Simulation summary

H-terminated Si(001)-(2×1) with one subsurface Ge atom directly below the reaction site, reaction H* + H* → H2(g) (recombinative desorption) at neighbouring atoms of two dimers in one row (Si-H and Si-H), 2.36 nm² simulation cell by r²SCAN+rVV10 => zero-point vibrational energy correction to the barrier height -0.10 eV, zero-point energy correction to the reaction energy to the separated products -0.16 eV
polar orthorhombic (Pca21) HfO2 with Al on 6.25% of the cation sites and compensating vacancies on 1.56% of the O sites, with the dopants filling adjacent cation planes in turn, normal to the polar phase's c axis, stress-free, Hf30Al2O63 cell, single domain, axis 1 the long one and 3 along the polarization as counted from fluorite by r²SCAN+rVV10 (remark: not checked against measurements) => piezo coefficient d33 -2.0 pm/V, piezo coefficient d31 -4.5 pm/V, piezo coefficient d32 -1.2 pm/V, piezo coefficient d15 -4.2 pm/V, piezo coefficient d24 6.7 pm/V, d33,f with in-plane substrate clamping, along c -3.54 pm/V